{"compound": "the transition state of the gas-phase oxidative addition Rh(hfac)(CO)2 + HI → RhH(hfac)I(CO)2", "system": "singlet path; hfac: hexafluoroacetylacetonate", "method": "ωB97X-D3(BJ)", "breaking I–H bond length [Å]": 1.83, "bond order (Mayer) of the I–H bond undergoing cleavage": 0.55, "incipient Rh–I bond distance [Å]": 2.79, "BO_Mayer(Rh–I) of the forming bond": 0.64, "incipient Rh–H bond distance [Å]": 1.70, "BO_Mayer(Rh–H) of the forming bond": 0.43}